Simulation summary

Si0.5Ge0.5(100)-(2×1), with one H on each dimer atom versus amorphous SiO2 with 4.1 OH per nm², initial uptake of Mo(CO)6 with no inhibitor, precursor at 10 Pa | transition-state theory on ωB97M-V//r2SCAN+rVV10 (no better than guessing on published processes) (remark: r2SCAN+rVV10 missed its lab check on sticking probabilities; first steps on ideal surfaces, not a film's selectivity; one patch of a glass that a learned potential made; the slab has a lower form; this approach missed its lab check on selectivity) | log10 of the uptake rate on H-terminated SiGe over that on SiO2 (150 °C) -6.0 | log10 of the uptake rate on H-terminated SiGe over that on SiO2 (250 °C) -4.6 | log10 of the uptake rate on H-terminated SiGe over that on SiO2 (350 °C) -3.6